Simulation summary

Formula & Space group & Method & Reuss-averaged bulk modulus at 300 K (PBEsol) [GPa] \\
\hline
Ag$_{2}$SiS$_{3}$ & P2$_{1}$/c & PBEsol, Reuss's bound at 300 K & 41.0 \\
Ti4N3 & Pm-3m & PBEsol, Reuss's bound at 300 K & 249.2 \\
U$_{2}$RhC$_{2}$ & I4/mmm & PBEsol, Reuss's bound at 300 K & 180.1 \\
Mg2Co5B4 & Fmmm & PBEsol, Reuss's bound at 300 K & 173.2 \\